First-principles data

Task: estimate the r2SCAN result for the (21-31) surface of LiY2Rh3 [R-3m].
Answer: surface energy σ 1.49 J/m2

Q: What does r2SCAN give for a (112)-oriented surface of orthorhombic PtRuAc₂Ge₂ [Imm2, No. 44]?
A: The surface energy σ is 0.99 J/m2.

Task: estimate the r2SCAN+rVV10 result for the (111) surface of CsN3 [Pnma].
Answer: surface energy σ 0.18 J/m2

Task: estimate the r2SCAN result for a (100)-oriented surface of cubic W₂Sc [Fd3̄m, No. 227].
Answer: surface energy σ 2.68 J/m2

Q: What does r2SCAN give for the (001) surface of Mg5Cu3Sb5 [I-4m2]?
A: The surface energy σ is 0.44 J/m2.

Task: estimate the PBE result for a (001)-oriented surface of tetragonal Ir₄LiCsGe₄ [P4/mmm, No. 123] (differently terminated).
Answer: surface energy σ 0.49 J/m2

Q: What does r2SCAN give for a (213̄1)-oriented surface of hexagonal GaAcSi [P6̄m2, No. 187]?
A: The surface energy σ is 0.94 J/m2.

Task: estimate the r2SCAN+rVV10 result for a (112̄0)-oriented surface of rhombohedral ScCsF₃ [R3̄m, No. 166].
Answer: surface energy σ 0.39 J/m2

Task: estimate the r2SCAN result for the (301) surface of LaPdGe [Pnma].
Answer: surface energy σ 0.90 J/m2

Q: What does r2SCAN give for the (111) surface of LaPdBi [P4/nmm]?
A: The surface energy σ is 0.52 J/m2.

Task: estimate the r2SCAN result for a (001)-oriented surface of monoclinic ReP₂ [C2/m, No. 12].
Answer: surface energy σ 1.25 J/m2

Task: estimate the r2SCAN+rVV10 result for a (001)-oriented surface of orthorhombic GaOsAc₂ [Pmmn, No. 59].
Answer: surface energy σ 0.66 J/m2

Task: estimate the r2SCAN+rVV10 result for a (101̄)-oriented surface of monoclinic VOF₃ [Cc, No. 9] (remark: may be polar).
Answer: surface energy σ 0.34 J/m2

Q: What does r2SCAN+rVV10 give for the (111) surface of ZrSi2 [Cmcm]?
A: The surface energy σ is 1.76 J/m2.

Q: What does r2SCAN give for the (011) surface of Y2Ir2Cd [Immm]?
A: The surface energy σ is 1.42 J/m2.

Task: estimate the r2SCAN+rVV10 result for the (120) surface of BaSiH2 [Pnma].
Answer: surface energy σ 0.66 J/m2

Task: estimate the r2SCAN result for a (0001)-oriented surface of hexagonal IrCsGe [P6₃/mmc, No. 194] (differently terminated).
Answer: surface energy σ 0.68 J/m2

Q: What does r2SCAN give for a (001)-oriented surface of tetragonal Ta₂Sb [P4/nmm, No. 129]?
A: The surface energy σ is 0.11 J/m2.

Q: What does r2SCAN+rVV10 give for a (001)-oriented surface of tetragonal Rh₄AcRbAs₄ [P4/mmm, No. 123] (differently terminated)?
A: The surface energy σ is 0.68 J/m2.

Q: What does r2SCAN give for a (112)-oriented surface of tetragonal GaIr₃ [I4/mmm, No. 139]?
A: The surface energy σ is 1.90 J/m2.

Task: estimate the r2SCAN+rVV10 result for a (121)-oriented surface of tetragonal SnZn₂S₄ [I4̄, No. 82].
Answer: surface energy σ 0.75 J/m2

Task: estimate the r2SCAN result for a (013)-oriented surface of monoclinic CuPtPd [P2/m, No. 10].
Answer: surface energy σ 1.66 J/m2

Task: estimate the r2SCAN+rVV10 result for a (102)-oriented surface of tetragonal Pt₂CsP₂ [I4/mmm, No. 139] (remark: perhaps lowered by a distortion).
Answer: surface energy σ 0.49 J/m2

Task: estimate the r2SCAN+rVV10 result for a (101̄0)-oriented surface of trigonal Sn₂AuCo [P3̄m1, No. 164] (spin polarisation off).
Answer: surface energy σ 1.28 J/m2

Q: What does r2SCAN give for the (001) surface of Sc5C2O3 [I4/mmm]?
A: The surface energy σ is 0.91 J/m2.

Q: What does r2SCAN give for a (110)-oriented surface of orthorhombic NiBa₂Si [Cmcm, No. 63]?
A: The surface energy σ is 0.47 J/m2.

Q: What does r2SCAN give for a (110)-oriented surface of monoclinic NiBaAs [P2₁/c, No. 14] (spin polarisation off)?
A: The surface energy σ is 0.80 J/m2.

Task: estimate the r2SCAN+rVV10 result for a (0001)-oriented surface of rhombohedral ScAs₂Te₂ [R3̄m, No. 166].
Answer: surface energy σ 0.27 J/m2

Q: What does r2SCAN+rVV10 give for the (10-11) surface of Na2Cd3Cl8 [R-3m]?
A: The surface energy σ is 0.32 J/m2.

Q: What does r2SCAN give for the (21-30) surface of Ba2IrGa [P-3m1] (remark: perhaps lowered by a distortion)?
A: The surface energy σ is 0.47 J/m2.

Task: estimate the r2SCAN result for the (001) surface of AcRuGe [P4/nmm].
Answer: surface energy σ 0.37 J/m2

Task: estimate the r2SCAN+rVV10 result for a (010)-oriented surface of orthorhombic Ni₄Th₂La₂K [Immm, No. 71] (spin polarisation off).
Answer: surface energy σ 0.30 J/m2